Relaxed structures from a DFT study of the aqueous cleavage of the Si-N bond of Si(NHSiH3)F2-NHSiH3 (a cluster model of silicon nitride) by F⁻ with NH4⁺; 3 further explicit waters, its parts already together

They can include metastable forms and fragments. Learned potentials proposed many of the starting structures.

The reactants' complex (3 F, 18 H, 3 N, 3 O and 3 Si atoms, singlet), relaxed in B3LYP-D4 in a continuum of water:
30
pbc="F F F"
F 1.09 -2.243 -0.837
Si 0.014 -1.869 0.315
F -0.625 -3.329 0.586
N 0.873 -1.253 1.625
Si 2.465 -1.619 2.217
N -1.216 -0.85 -0.212
Si -2.667 -1.146 -1.118
F -0.739 1.895 0.438
N 1.726 1.63 -0.483
O -1.346 2.343 -2.075
O 0.638 0.643 -2.927
O -0.513 1.033 2.895
H 0.368 -0.524 2.158
H 2.439 -1.752 3.694
H 2.912 -2.89 1.601
H 3.44 -0.551 1.868
H -1.044 0.151 -0.009
H -2.52 -0.795 -2.554
H -3.772 -0.327 -0.56
H -3.003 -2.586 -1.021
H 2.316 1.009 0.078
H 0.792 1.788 -0.008
H 2.213 2.521 -0.619
H 1.524 1.195 -1.411
H -2.286 2.174 -2.239
H -1.216 2.216 -1.098
H -0.164 1.183 -2.716
H 0.357 -0.277 -2.802
H -1.397 0.819 3.228
H -0.661 1.409 1.987

The products' complex (3 F, 18 H, 3 N, 3 O and 3 Si atoms, singlet), relaxed in B3LYP-D4 in a continuum of water:
30
pbc="F F F"
F -0.844 -2.473 1.887
Si -1.177 -0.963 1.135
F -1.549 0.524 0.342
N -0.306 -0.135 2.367
Si 0.56 -0.824 3.694
N 2.067 0.248 -0.651
Si 2.474 1.338 0.644
F -2.789 -1.255 1.285
N -1.12 -0.308 -2.775
O -0.487 -1.499 -0.306
O -3.377 1.074 -1.598
O 1.003 1.561 -2.88
H -0.297 0.881 2.307
H -0.308 -1.579 4.636
H 1.171 0.302 4.447
H 1.652 -1.736 3.266
H -2.86 0.903 -0.783
H 1.317 2.231 0.887
H 2.843 0.683 1.927
H 3.637 2.139 0.188
H -0.866 -0.85 -1.919
H -0.367 0.397 -2.952
H 1.263 -0.371 -0.497
H -2.018 0.178 -2.588
H -1.215 -0.933 -3.58
H -0.148 -2.405 -0.27
H -4.192 0.56 -1.489
H 2.841 -0.318 -1.004
H 1.633 1.495 -3.614
H 1.463 1.135 -2.102

An intermediate (3 F, 18 H, 3 N, 3 O and 3 Si atoms, singlet), relaxed in B3LYP-D4 in a continuum of water:
30
pbc="F F F"
F -1.042 2.116 0.594
Si -0.355 0.999 -0.537
F -1.503 -0.106 -0.106
N -0.681 2.043 -1.866
Si -0.358 1.771 -3.541
N 1.126 0.909 0.375
Si 2.628 0.244 -0.191
F 0.294 -0.197 -1.654
N -0.022 -0.865 2.591
O -0.9 -3.238 1.366
O -2.086 1.089 2.915
O -0.118 -2.858 -1.233
H -1.111 2.937 -1.637
H 1.084 1.572 -3.84
H -0.81 2.985 -4.271
H -1.092 0.607 -4.103
H 1.228 1.632 1.087
H 3.669 0.638 0.794
H 3.047 0.749 -1.524
H 2.589 -1.238 -0.251
H -0.81 -0.241 2.868
H -0.387 -1.758 2.18
H 0.531 -0.361 1.871
H 0.568 -1.067 3.404
H -0.638 -3.119 0.418
H -1.864 -3.332 1.351
H -1.987 1.726 3.639
H -1.775 1.562 2.114
H 0.049 -1.904 -1.391
H 0.727 -3.295 -1.422

An intermediate (3 F, 18 H, 3 N, 3 O and 3 Si atoms, singlet), relaxed in B3LYP-D4 in a continuum of water:
30
pbc="F F F"
F 1.938 -0.247 0.952
Si 0.718 -0.817 -0.112
F -0.621 -1.339 -1.059
N 1.461 -2.365 -0.183
Si 2.891 -2.891 0.633
N -0.51 -0.509 1.265
Si -1.983 -1.558 1.348
F -1.38 1.979 1.104
N 0.912 2.917 0.237
O 1.01 0.475 -1.118
O -2.675 1.905 -1.142
O -0.802 1.237 -2.996
H 0.988 -3.065 -0.751
H 2.776 -2.824 2.113
H 3.106 -4.313 0.256
H 4.104 -2.127 0.245
H -0.005 -0.532 2.16
H -2.491 -1.415 2.731
H -2.975 -1.051 0.385
H -1.591 -2.957 1.094
H -0.032 2.682 0.661
H 1.611 3.064 0.972
H -0.85 0.505 1.197
H 1.173 2.092 -0.348
H 0.851 3.759 -0.343
H 0.359 0.629 -1.849
H -2.204 1.967 -0.263
H -3.077 2.775 -1.281
H -1.526 1.493 -2.367
H -1.179 0.53 -3.541

An intermediate (3 F, 18 H, 3 N, 3 O and 3 Si atoms, singlet), relaxed in B3LYP-D4 in a continuum of water:
30
pbc="F F F"
F 0.829 1.246 2.152
Si -0.175 0.72 0.848
F -1.325 0.053 -0.224
N 0.832 1.5 -0.446
Si 2.302 0.815 -1.031
N -1.372 -0.066 2.301
Si -0.867 0.148 4.006
F -1.133 2.125 1.035
N -0.027 -2.482 -1.237
O 0.671 -0.818 0.792
O -0.659 1.695 -2.783
O -0.815 -0.938 -3.465
H 0.908 2.51 -0.307
H 2.979 1.828 -1.89
H 3.291 0.416 0.012
H 2.05 -0.382 -1.873
H -2.308 0.327 2.154
H -1.894 -0.502 4.859
H 0.424 -0.534 4.213
H -0.826 1.587 4.324
H -0.839 -3.036 -0.946
H 0.729 -3.121 -1.5
H -1.466 -1.063 2.08
H -0.291 -1.895 -2.064
H 0.284 -1.865 -0.435
H 1.431 -0.885 1.384
H -1.544 2.019 -2.561
H -0.177 1.625 -1.903
H -0.249 -1.06 -4.242
H -0.762 0.031 -3.255

An intermediate (3 F, 18 H, 3 N, 3 O and 3 Si atoms, singlet), relaxed in B3LYP-D4 in a continuum of water:
30
pbc="F F F"
F 0.891 -2.122 0.035
Si -0.438 -1.153 0.455
F -1.722 -0.073 0.633
N 0.057 -1.069 2.167
Si 1.224 -2.064 2.936
N 0.709 0.438 0.024
Si 1.144 1.472 1.433
F -1.457 -2.496 0.586
N -1.635 3.234 -0.813
O -0.85 -1.14 -1.393
O 1.06 -1.886 -3.099
O -1.842 1.039 -2.403
H -0.66 -0.705 2.793
H 0.979 -3.531 2.817
H 2.596 -1.824 2.415
H 1.229 -1.742 4.39
H 1.565 0.085 -0.421
H 2.241 0.857 2.2
H -0.051 1.793 2.23
H 1.652 2.736 0.834
H -1.918 3.024 0.148
H -0.693 3.629 -0.761
H 0.261 1.01 -0.701
H -2.247 3.985 -1.14
H -0.129 -1.447 -2.013
H -1.246 -0.289 -1.778
H 0.716 -2.398 -3.848
H 1.699 -2.478 -2.67
H -1.392 1.256 -3.234
H -1.742 1.863 -1.818

An intermediate (3 F, 18 H, 3 N, 3 O and 3 Si atoms, singlet), relaxed in B3LYP-D4 in a continuum of water:
30
pbc="F F F"
F -0.39 2.108 -1.392
Si -1.243 1.312 -0.234
F -2.639 1.417 -1.181
N -1.37 -0.388 -0.123
Si -2.575 -1.404 -0.847
N 0.398 1.322 0.821
Si 1.325 2.854 0.978
F -1.895 2.313 0.887
N 0.96 -0.949 -2.824
O -0.135 -0.269 3.223
O 1.019 -2.233 1.671
O 2.039 -0.726 -0.36
H -0.667 -0.891 0.413
H -3.947 -1.115 -0.36
H -2.229 -2.798 -0.469
H -2.589 -1.313 -2.329
H 1.042 0.615 0.401
H 2.087 2.791 2.245
H 0.389 3.994 0.997
H 2.242 2.932 -0.176
H 1.626 -1.034 -3.596
H 0.335 -1.757 -2.887
H 0.389 -0.123 -3.016
H 0.174 0.929 1.757
H 0.214 -1.031 2.698
H -1.092 -0.416 3.267
H 0.446 -2.917 1.291
H 1.417 -1.763 0.896
H 2.999 -0.632 -0.447
H 1.673 -0.827 -1.305

An intermediate (3 F, 18 H, 3 N, 3 O and 3 Si atoms, singlet), relaxed in B3LYP-D4 in a continuum of water:
30
pbc="F F F"
F 1.573 1.353 -0.855
Si 1.05 0.072 0.133
F 1.924 0.688 1.471
N 0.62 -1.539 1.33
Si 1.635 -3.004 1.158
N -0.455 0.909 0.709
Si -0.611 1.628 2.271
F 2.445 -0.836 -0.321
N -0.657 1.175 -3.01
O 0.141 -0.713 -1.168
O -1.055 3.082 -0.977
O -2.079 -2.113 -0.442
H 0.654 -1.205 2.3
H 1.049 -4.057 2.025
H 3.002 -2.706 1.625
H 1.586 -3.461 -0.244
H -1.316 0.455 0.403
H -0.263 0.734 3.413
H -2.035 2.023 2.455
H 0.218 2.853 2.397
H -1.498 0.915 -3.536
H -0.363 0.391 -2.367
H -0.366 -1.777 1.165
H 0.099 1.387 -3.668
H -0.848 2.01 -2.409
H 0.691 -1.333 -1.669
H -0.759 2.361 -0.349
H -0.35 3.746 -0.949
H -2.72 -1.459 -0.127
H -1.311 -1.577 -0.764

An intermediate (3 F, 18 H, 3 N, 3 O and 3 Si atoms, singlet), relaxed in B3LYP-D4 in a continuum of water:
30
pbc="F F F"
F -1.652 -1.613 -0.427
Si -0.451 -0.949 0.613
F 0.73 -0.198 1.643
N 0.802 -1.258 -0.576
Si 2.505 -1.11 -0.292
N -0.869 -2.032 1.897
Si -0.167 -2.112 3.469
F -0.314 2.71 1.054
N 0.077 0.979 -2.458
O -1.221 0.578 0.511
O 1.193 3.224 -1.153
O -2.74 1.129 -1.714
H 0.546 -1.939 -1.291
H 3.002 -1.85 0.897
H 3.193 -1.672 -1.486
H 2.918 0.309 -0.158
H -1.61 -2.702 1.699
H -0.35 -0.873 4.271
H -0.849 -3.217 4.198
H 1.288 -2.417 3.46
H 0.351 0.847 -3.436
H 0.526 1.839 -2.066
H -3.193 1.987 -1.723
H -0.954 1.067 -2.385
H 0.38 0.161 -1.885
H -3.39 0.495 -2.059
H 0.719 3.102 -0.3
H 2.127 3.071 -0.944
H -0.697 1.758 0.838
H -1.899 0.686 -0.195

An intermediate (3 F, 18 H, 3 N, 3 O and 3 Si atoms, singlet), relaxed in B3LYP-D4 in a continuum of water:
30
pbc="F F F"
F 0.617 -0.169 2.026
Si -0.251 -0.787 0.678
F -0.975 -1.367 -0.771
N 1.307 -0.499 -0.316
Si 2.896 -0.703 0.525
N -0.465 -2.318 1.427
Si -1.192 -3.733 0.749
F 1.357 2.009 -1.127
N 0.17 2.88 1.048
O -1.287 0.51 0.77
O -0.685 2.328 -2.697
O -2.804 1.271 -1.35
H 1.269 -1.078 -1.164
H 2.833 -1.894 1.392
H 3.892 -0.906 -0.552
H 3.192 0.534 1.268
H -0.111 -2.408 2.377
H -1.143 -4.788 1.795
H -2.614 -3.536 0.365
H -0.473 -4.243 -0.448
H 0.777 2.932 1.871
H -0.502 2.088 1.148
H 1.29 0.508 -0.684
H -0.334 3.766 0.943
H 0.737 2.666 0.178
H -1.889 0.664 -0.001
H -0.485 1.894 -3.539
H 0.126 2.193 -2.129
H -3.19 0.556 -1.879
H -2.063 1.631 -1.904

An intermediate (3 F, 18 H, 3 N, 3 O and 3 Si atoms, singlet), relaxed in B3LYP-D4 in a continuum of water:
30
pbc="F F F"
F 0.857 -0.327 0.85
Si 0.256 -1.324 -0.457
F -0.375 -2.147 -1.81
N 1.871 -1.843 -0.777
Si 3.301 -1.443 0.102
N -0.85 -2.071 0.639
Si -1.021 -1.779 2.33
F -0.709 2.313 -0.2
N 0.498 2.119 2.133
O -0.261 0.167 -1.21
O -2.408 2.89 -2.15
O -1.813 0.467 -3.251
H 1.99 -2.48 -1.562
H 3.25 -1.845 1.532
H 4.426 -2.182 -0.534
H 3.637 0.005 0.064
H -1.475 -2.769 0.239
H -2.093 -2.682 2.827
H 0.212 -2.069 3.108
H -1.422 -0.383 2.653
H -0.133 2.123 2.94
H -0.032 2.334 1.243
H -0.854 0.153 -2.036
H 1.248 2.802 2.284
H 0.895 1.176 2.008
H -0.413 1.09 -0.713
H -1.772 2.779 -1.397
H -2.082 3.654 -2.649
H -2.126 1.364 -2.96
H -2.602 -0.096 -3.248
